## uncovered (111) face of iridium, C atom (in CH3Zn; bonded to 3 H and Zn) of reacted ZnMe2 (split into CH3Zn (on Ir) and CH3 (on Ir)), coverage = 0.98/nm2
RPBE ΔSCF on r²SCAN+rVV10 geometries results
remark: not checked against measurements; other products may be lower; a charge-transfer final state, so the main line may lie higher
core-level C 1s binding-energy shift (relative to C bonded to 3 H and Zn in gaseous ZnMe2, after adding the adsorbate-free surface's work function): -1.45 eV

## Li and Ti co-doped wurtzite AlN (8.33% and 16.7% of cation sites, respectively), single-domain, fully relaxed Al36Ti8Li4N48 supercell, one special quasi-random structure
LDA results
remark: the same calculation in r2SCAN+rVV10 missed its lab check
piezo coefficient d33: 15.2 pm/V
piezo coefficient d31: -5.3 pm/V
piezo coefficient d15: -2.6 pm/V
d33,f piezo coefficient of a clamped thin film (c-axis direction): 9.70 pm/V

## non-crystalline Si3N4 with 4.3 surface NH2 and 4.3 surface NH per square nanometer, reaction N-[C4H8O]* + Hf(OtBu)4 → N-Hf(OtBu)3* + [C4H8O]OtBu* (Hf(OtBu)4 = tetrakis(tert-butoxo)hafnium) at a full inhibitor layer of butanal (bound by butanal → C4H8O*; 0.9 per nm²), 1.16 nm² supercell
r²SCAN+rVV10 results
remark: not checked against measurements; its edge-sharing tetrahedra may be unusually reactive; one patch of a glass that a learned potential made; the slab has a lower form
E(adsorbed products) − E(separated reactants): 0.08 eV

## interstitial Bi in amorphous Si3N4, q = +1, EF = Eg/2 above the VBM, average of the lowest-energy sites of all cells
r²SCAN+rVV10 on r²SCAN geometries results
remark: not checked against measurements; a learned potential made the glass; the guest binds to a flaw of the glass in some cells
formation energy in the Bi-rich limit (bulk Bi reference): 3.34 eV
solution energy relative to an isolated Bi atom: 0.80 eV